Simulation summary

* R3m InGaZnO₄ with I substituted for 1.56% of the O atoms (7.7×10²⁰ cm⁻³), crystal with Ga and Zn in separate layers, periodic array of neutral dopants, site beside 1 Ga and 3 Zn, at the undoped r2SCAN lattice, no spin-orbit coupling: LAK on r²SCAN geometries (remark: not checked against measurements) average energy of the I p states in the valence band relative to the VB edge -0.09 eV, bottom of the I p level in the valence band (above the valence band edge) -0.14 eV, upper edge of the I p band in the valence band, relative to the VBM -0.06 eV, I p level filling (valence band) 100 %, share on I of the I p level in the valence band 27 %